* C_O-H complex near the amorphous Al₂O₃/bixbyite In₂O₃(001) interface, 2.5 Å into the bixbyite In2O3 from interface 1: TASK (remark: one site in one model; a metastable level in HSE06; includes a wider rearrangement of the stack; the same calculation in HSE06 missed its lab check) ε(+2/+1) relative to the valence band maximum of bixbyite In₂O₃ 1.56 eV, ε(+1/0) relative to the valence band maximum of bixbyite In₂O₃ 1.82 eV